| Crystal | Symmetry | System | Theory | Remark | Result |
|---|---|---|---|---|---|
| Mo | Im$\bar{3}$m, #229 | substitutional In on the Mo site at the 1/2⟨111⟩ screw dislocation, b = 1/2⟨111⟩, line direction ⟨111⟩, defect spacing of 8.1 Å along the line | r2SCAN on PBEsol geometries | this method missed its lab check in other metals | binding energy to the dislocation (positive if they attract) 0.62 eV |
| C | Fd$\bar{3}$m, #227 | Mn$_{\mathrm{i}}$ defect, ground-state configuration along the migration path | DFT (PBEsol) | the same calculation in r2SCAN missed its lab check | relaxation volume (charge 0) 15.7 Å³ |
| AlRhLi$_{2}$ | F$\bar{4}$3m, #216 | - | HSE06 hybrid DFT | not checked against measurements | Fermi surface area summed over both spins 32.2 Å⁻²; mean Fermi velocity 10.1 ×10⁵ m/s; density of states at the Fermi level 0.270 states/(eV atom) |
| amorphous form of In$_{2}$O$_{3}$ | - | O atom (bonded to 4 In; 3.23 Å from the defect) at an O vacancy (charge 0; the missing O was bonded to 3 In; nearest metals In at 1.5 Å, In at 2.0 Å, In at 2.3 Å, In at 3.4 Å and In at 3.6 Å) | LAK on r2SCAN geometries | such values missed their lab check; a learned potential made the glass; it may ionize in a larger cell | quadrupole coupling C_Q of ¹⁷O -2.97 MHz |
| distorted cubic TaN(100) without adsorbates | - | C atom (bonded to 3 H and N; one of 4 alike) of intact adsorbed SiMe2(NMe2)2, adsorbate coverage of 0.65 per nm² | PBEsol ΔSCF on r2SCAN+rVV10 geometries | not checked against measurements; the thin slab distorts; the surface is metastable, as it has a lower form; partly dissociated, with a bond stretched by over 18%; the slab is probably too thin, so it may be 0.4 eV off; the hole is probably overscreened in this small cell | core-level C 1s binding-energy shift (relative to C bonded to 3 H and N in gaseous SiMe2(NMe2)2, after adding the adsorbate-free surface's work function) -1.46 eV |
| In$_{2}$Rh$_{3}$S$_{2}$ | R$\bar{3}$m, #166 | geometry optimized at the r²SCAN level | r2SCAN + spin-orbit coupling + Boltzmann transport with a constant mean free path | the same calculation in r2SCAN missed its lab check | ordinary weak-field Hall coefficient at 295 K (negative if electron-like) (field along a) 4.18 ×10⁻¹⁰ m³/C; ordinary weak-field Hall coefficient at 295 K (negative if electron-like) (field along c) 7.14 ×10⁻¹⁰ m³/C; ordinary weak-field Hall coefficient at 295 K (negative if electron-like) (averaged over directions) 5.17 ×10⁻¹⁰ m³/C |
| Hf(MeCp)2Me(OMe) adsorbed on bare Cu2O(111) | - | coverage 0.81 per nm², reacted: split into HfC13H17O (on O) and CH3 (on Cu), 1 Hf-C bond opened | RPBE-D3//r2SCAN+rVV10 | not checked against measurements; other products may be lower | reactive adsorption energy from the gas (negative if exothermic) -2.97 eV |
| Zr adatom on free-standing 1L 1H-MoS$_{2}$ with a MoS6 nanopore (one Mo and all six S bonded to it absent) | - | - | r2SCAN+rVV10 | this method missed its lab check; the empty opening is metastable | binding energy (at its deepest site, against the free atom, positive if bound) 8.61 eV; energy relative to bulk Zr (at its deepest site) -2.65 eV; energy relative to an adatom on the pristine sheet (at its deepest site) -5.65 eV |
| amorphous InGaO_x (In/Ga = 1/1) | - | O atom (bonded to 1 In and 3 Ga; 2.91 Å from the defect) at interstitial H (charge -1; as a hydroxyl; nearest metals Ga at 2.6 Å, In at 2.6 Å, In at 2.6 Å, In at 2.7 Å and In at 3.2 Å) | HSE06 on r2SCAN geometries | such values missed their lab check; a learned potential made the glass; it may ionize in a larger cell; metals trap two of the electrons, and in HSE06 such forms are almost never as stable as charge +1 | quadrupole coupling C_Q of ¹⁷O 2.69 MHz |
| In$_{8}$IrLa$_{2}$ | P4/mmm, #123 | geometry optimized at the r²SCAN level | HSE06 + Boltzmann transport with a constant relaxation time | the same calculation in r2SCAN missed its lab check on Hall coefficients for a constant mean free path; so anisotropic that a polycrystal's value can lie far from the mean | ordinary weak-field Hall coefficient at 295 K (negative if electron-like) (field along a) -3.24 ×10⁻¹⁰ m³/C; ordinary weak-field Hall coefficient at 295 K (negative if electron-like) (field along c) -4.68 ×10⁻¹⁰ m³/C; ordinary weak-field Hall coefficient at 295 K (negative if electron-like) (averaged over directions) -3.72 ×10⁻¹⁰ m³/C |
| zinc-blende GaAs | - | Sn$_{\mathrm{Ga}}$ defect, under the most favourable growth conditions for the dopant, Δμ_Sn = -0.14 eV and Δμ_Ga = -0.9 eV relative to the elemental phases | r2SCAN with HSE06 band edges + a hydrogenic model with r2SCAN's band mass | not checked against measurements | formation energy with Fermi level at valence band top (charge 0) 0.95 eV |
| LuIrGe | Pnma | r2SCAN structure, axes b < a < c | LAK | - | ballistic conductance per area (across the (001) plane) 0.198 ×10¹⁵ S/m²; ballistic conductance per area (across the (100) plane) 0.169 ×10¹⁵ S/m²; ballistic conductance per area (across the (010) plane) 0.228 ×10¹⁵ S/m²; ballistic conductance per area (across the (110) plane) 0.213 ×10¹⁵ S/m²; ballistic conductance per area (across the (101) plane) 0.196 ×10¹⁵ S/m²; ballistic conductance per area (across the (011) plane) 0.236 ×10¹⁵ S/m² |
| CoSi | P2$_{1}$3, #198 | interstitial fluorine diffusion, at 1 bar F$_{2}$, assuming a dilute solution and no compound formation | r2SCAN+rVV10 + harmonic transition-state theory on rescaled r2SCAN geometries and vibrations | not checked against measurements | log10 of the permeability in atoms/(m s) (100 °C) -28.8; log10 of the permeability in atoms/(m s) (400 °C) -7.7; log10 of the permeability in atoms/(m s) (800 °C) 2.1 |
| (0001)-oriented wurtzite Al$_{0.67}$Sc$_{0.33}$N between shorted (111)-oriented aluminum electrodes | - | 8 cation planes thick, ordered alloy with zigzag chains of the rarer cation, fcc Al strained to fit the film, abrupt single-domain model, with 1 N added for each outermost cation at its top interface, polarized toward the top interface | PBEsol on r2SCAN+rVV10 geometries | not checked against measurements; an electrode reconstructed; an electrode reconstructed in the reference capacitor; includes any change in the interface's reconstruction | energy change from the stoichiometric interface (relative to N2 at 0 K, uncorrected) -2.14 eV per N added |
| SiH$_{2}$(CH$_{3}$)$_{2}$* on Co(0001) | - | - | rev-vdW-DF2 | this method missed its lab check on binding energies; some starts fell apart, so it may be short-lived | harmonic free energy of adsorption at 10 Pa (200 °C) 0.77 eV; harmonic free energy of adsorption at 10 Pa (300 °C) 0.99 eV; harmonic free energy of adsorption at 10 Pa (400 °C) 1.20 eV |
| amorphous InGaZnO4 of low density (4.75 g/cm³) | - | O atom (bonded to 2 In and 1 Ga at 1.93 to 2.10 Å), defect-free, quenched sample 3 | LAK on r2SCAN geometries | such values missed their lab check; a learned potential made the glass | quadrupole coupling C_Q of ¹⁷O 5.04 MHz |
| WSi₂ thermal ALD with alternating WBr₅ and SiH₃N(CH₃)₂ pulses, WBr₅ first, on Si-terminated tetragonal WSi₂(112) | - | doses: 10 Pa for 2 s then 100 Pa for 10 s, with 5 s purges | a mean-field microkinetic model on rev-vdW-DF2 (worse than guessing on published processes) | this model missed its lab check; growth from the precursor alone may be false; some by-products' volatility is assumed; saturation is unsure, as dense layers rebuild the surface; rests on which adsorbates are assumed to crowd each other; by-products leave only because the model's crowding weakens their binding; a dose's limit may be the assumed depth at some temperatures | highest temperature of the ALD window (scanned from 50 to 400 °C) 350 °C |
| Zn$_{17}$Y$_{2}$ | R$\bar{3}$m, #166 | geometry optimized at the r²SCAN level | HSE06 hybrid DFT | - | ballistic conductance per area (across the (0001) plane) 0.382 ×10¹⁵ S/m²; ballistic conductance per area (across the (10-10) plane) 0.372 ×10¹⁵ S/m²; ballistic conductance per area (across the (11-20) plane) 0.368 ×10¹⁵ S/m²; ballistic conductance per area (across the (10-11) plane) 0.378 ×10¹⁵ S/m² |
| peroxide defect formed by hole self-trapping (charge state +2) in amorphous In-Ga-Zn-O (In:Ga:Zn = 2:1:1) | - | on atoms within a few Å of an O site at the VBM, initial bond lengths O–Zn 1.98 Å and O–In 2.15, 2.17, 2.32 Å | HSE06 (relaxed in HSE06) | a learned potential made the glass; not checked against measurements, and a related check on crystals missed; one site in one model | transition level below conduction band (+2/0) 1.14 eV; transition level above valence band (+2/0) 1.08 eV |
| Ir substituted at the Ti position in non-crystalline Ti$_{38}$B$_{25}$N$_{37}$ | - | mean value over the sites sampled | r2SCAN meta-GGA | not checked against measurements; a learned potential made the glass; some hops differ from the host atom's; sites were chosen for an easy hop of the host's atom | binding energy to a neighbouring Ti vacancy (positive if they attract) -0.13 eV; activation energy of the vacancy hop relative to Ti's own (barrier difference less binding) 0.86 eV |
| one Pd atom on free-standing monolayer 1H-WSe2 with one W vacancy | - | - | HSE06+rVV10 on r2SCAN+rVV10 geometries | the same calculation in r2SCAN+rVV10 missed its lab check | binding energy (at its deepest site, against the free atom, positive if bound) 6.17 eV; energy relative to the free atom (at the transition state for passing through) -6.13 eV; energy relative to an adatom on the pristine sheet (at its deepest site) -4.29 eV; energy relative to an adatom on the pristine sheet (at the transition state for passing through) -4.24 eV |
| borophosphosilicate glass with three B and two P to 14 Si (modelled as Si28B6P4O75) | - | one NH3 molecule, at one cell's bottleneck, in a ring of 8 Si, 3 B, 1 P and 12 O atoms, centred 2.08 Å from the nearest atom of the undisturbed glass, closest contact H to O 1.91 Å | rev-vdW-DF2 on r2SCAN+rVV10 geometries | not checked against measurements; the glass is a bond-switching model; a lower path may be missing; a structure isn't fully relaxed | barrier to diffusion (highest point of the easiest path through the glass, relative to the lowest site) 1.59 eV |
| amorphous HfO2 with 6.7 OH per nm² | - | reaction O-H* + Hf(MeCp)2Me(OMe) → O-Hf(MeCp)2(OMe)* + CH4 (Hf(MeCp)2Me(OMe) = methoxo(methyl)bis(methylcyclopentadienyl)hafnium) at a full inhibitor layer of acetylacetone (enol) (bound by Hacac + OH* → C5H7O2* + H2O; 3.3 per nm²), 1.19 nm² cell, gas at 10 Pa | transition-state theory on r2SCAN+rVV10 | not checked against measurements; a higher saddle may lie on the way; a spectator ligand has slipped on or left its metal; a surface atom is drawn up, over an unknown barrier; an unconfirmed saddle; one patch of a glass that a learned potential made; the separated products may be too high; with estimated vibrations | log10 of the net rate per site in s⁻¹, ignoring competing reactions (150 °C) -29.8; log10 of the net rate per site in s⁻¹, ignoring competing reactions (250 °C) -25.0; log10 of the net rate per site in s⁻¹, ignoring competing reactions (350 °C) -21.8 |
| the gas-phase reaction RuOF4 → RuF4 + O | - | - | ωB97M-V//PBE0-D3(BJ) | not checked against measurements | reaction enthalpy at 298 K 316.7 kJ/mol |